First-principles data

[r2SCAN] LiRuO2 (Pnnm): bulk elastic modulus = 212 GPa
[r2SCAN] Sr2CaCu2 (P4/mbm): volume = 30.1 Å^3/atom
[r2SCAN] LiPbF3 (R3c): energy separation between the two highest valence bands = 0.00 eV
[r2SCAN] Y2Ni17 (R-3m): magnetic moment per atom = 0.47 μB per atom; vs observed: Y2Ni17 (P63/mmc): saturation moment per atom = 0.26 μB
[r2SCAN] Ge3Si13 (P1): nearest-neighbour spacing d(Si–Si) = 2.35 Å, distance between the nearest germanium and silicon atoms = 2.38 Å
[r2SCAN] SrAu2InGa (P4/nmm): energy width ΔE of the hyperbolic window = 0.00 eV, ⟨ε2^inter⟩ (800–2500 nm) = 45
[r2SCAN shifted to the HSE06 gap] MgAgSb (magnesium silver antimonide) (F-43m): α_dir(589 nm) = 37 per μm, ideal solar cell efficiency η (thickness L = 0.5 μm, direct absorption) = 25.5 %
[r2SCAN] SrZn2Al5 (Immm): distance between the nearest zinc and aluminum atoms = 2.53 Å, distance between the nearest strontium and zinc atoms = 3.23 Å
[r2SCAN+U] KNaPuBr6 (P-31c): main component Vzz of the EFG tensor at K = 0.113 ×10²¹ V/m², EFG asymmetry parameter η at the K site = 0.83, absolute value of eQV_zz/h at the potassium nucleus = 0.165 MHz, max. NQR freq. (K) = 0.091 MHz, main component Vzz of the EFG tensor at Na = 0.128 ×10²¹ V/m², EFG asymmetry parameter η at the Na site = 0.83
[r2SCAN+rVV10] C18H21O6P (P1): conduction-band effective mass at 11° from [1−11] = 12 m0, conduction-band effective mass at 12° from [11−1] = 20 m0
[r2SCAN+rVV10] Zr2BBr2 (R-3m): reflectivity for light of wavelength 450 nm = 20 %, reflectivity for light of wavelength 550 nm = 22 %, reflectivity for light of wavelength 633 nm = 34 %, reflectivity for light of wavelength 650 nm = 36 %
[r2SCAN+U] Cs2PuI2Cl4 (C2/m): formation energy relative to the convex hull = 40 meV/atom, density = 4.22 g cm⁻³
[r2SCAN] Mg7Rh3 (C2/m): bare plasma frequency ωpl = 4.53 eV, root-mean-square Fermi velocity = 5.20 ×10⁵ m/s, ρ0λ product = 14.4 ×10⁻¹⁶ Ω m², lowest Drude plasma frequency = 3.62 eV, maximum Drude plasma frequency = 5.08 eV, resistivity–mean free path product along the best axis = 12.7 ×10⁻¹⁶ Ω m²
[r2SCAN+rVV10] C10H16AgF6N4P (C2/c): mh* (∥ c) = 0.41 m0
[r2SCAN] Sc2NiIr5B2 (P4/mbm): main component Vzz of the EFG tensor at Sc = -1.16 ×10²¹ V/m², EFG asymmetry parameter η at the Sc site = 0.13, absolute value of eQV_zz/h at the scandium nucleus = 6.19 MHz, max. NQR freq. (Sc) = 1.32 MHz, main component Vzz of the EFG tensor at Ni = 3.95 ×10²¹ V/m², EFG asymmetry parameter η at the Ni site = 0.00
[r2SCAN] RbEuIrH6 (F-43m): europium site moment = 6.86 Bohr magnetons
[r2SCAN] Y3Ir2PdSn3 (P-62m): g(EF) = 0.38 per eV per atom
[r2SCAN] Hf6MnBi2 (P-62m): main component Vzz of the EFG tensor at Mn = 2.32 ×10²¹ V/m², EFG asymmetry parameter η at the Mn site = 0.11, absolute value of eQV_zz/h at the manganese nucleus = 18.5 MHz, max. NQR freq. (Mn) = 5.53 MHz, main component Vzz of the EFG tensor at Bi = -0.70 ×10²¹ V/m², EFG asymmetry parameter η at the Bi site = 0.91
[r2SCAN] PdRhO3 (Cmmm): reflectivity for light of wavelength 450 nm = 37 %, reflectivity for light of wavelength 550 nm = 37 %, reflectivity for light of wavelength 633 nm = 35 %, reflectivity for light of wavelength 650 nm = 34 %
[r2SCAN] Ti12TaSn3 (Pmmm): mean Bader charge on titanium atoms = 0.62 e, mean Bader charge on tantalum atoms = -2.08 e, mean Bader charge on tin atoms = -1.80 e
[r2SCAN shifted to the HSE06 gap] Ba4YCuW2O12 (P4/mmm): n(E ⊥ c) at 589 nm = 2.32, c-axis refractive index at 589 nm = 2.33
[r2SCAN] Ti4AgN2 (Cmcm): resistivity–mean free path product along the worst axis = 26.9 ×10⁻¹⁶ Ω m²
[r2SCAN] WRh5Zn4 (P4/mmm): partial DOS of W 5d states at EF per eV and W atom = 0.85, partial DOS of Rh 4d states at EF per eV and Rh atom = 0.67, partial DOS of Zn 3d states at EF per eV and Zn atom = 0.020
[r2SCAN+rVV10] La8SiTe4S3 (R-3m): formation energy = -1.97 eV/atom
[r2SCAN+rVV10] FrCuCl4 (C2/c): DOS effective mass md* of the conduction band = 6.9 m0, effective density of states for electrons at room temperature = 4.5e+20 per cm³, energy offset of the second conduction band from the first = 0.30 eV, hole mass = 12 m0, hole density-of-states effective mass = 12 m0, hole effective density of states (Nv) at room temperature = 1.1e+21 per cm³
[r2SCAN] SrZrTiIr2 (I-4m2): DOS(EF) (with SOC) = 0.68 per eV per atom
[r2SCAN] Sr4InSn3 (Pmm2): volume = 35.3 Å^3/atom
[r2SCAN] Ta3Sb2S6 (P63/mcm): occupied S 3p band center relative to the Fermi level = -3.92 eV
[r2SCAN shifted to the HSE06 gap] Zn2SiSe4 (I-42m): long-wavelength refractive index = 2.47, high-frequency dielectric constant ε∞ = 6.08, refractive index at 589 nm = 2.61, long-wavelength Δn = 0.020, birefringence at 589 nm = 0.011, Abbe value = 14
[r2SCAN] Mn7ZnN2 (P4/mmm): Mn 3d orbital occupancy per atom = 5.6, occupied Mn 3d band center relative to the Fermi level = -3.22 eV, Zn 3d orbital occupancy per atom = 10, occupied Zn 3d band center relative to the Fermi level = -7.68 eV, N 2p orbital occupancy per atom = 4.4, occupied N 2p band center relative to the Fermi level = -6.71 eV
[r2SCAN] La3RhIn3Ge2 (P-62m): stiffness matrix element C11 = 121 GPa, stiffness matrix element C12 = 41.7 GPa, stiffness matrix element C13 = 52.0 GPa, stiffness matrix element C33 = 137 GPa, stiffness matrix element C44 = 61.7 GPa
[r2SCAN] YPtIn5 (P4/mmm): partial DOS of Y 4d states at EF per eV and Y atom = 0.53, partial DOS of Pt 5d states at EF per eV and Pt atom = 0.23, partial DOS of In 5s states at EF per eV and In atom = 0.092, partial DOS of In 5p states at EF per eV and In atom = 0.26